DFT results

| crystal | case | experimental value | theory | calculated smallest direct gap [eV] |
|---|---|---|---|---|
| Si(110) slab | film thickness: 11.6 Å, termination: H | bulk Si (Fd-3m): smallest direct gap 3.48 eV | HSE06@PBE | 1.618 |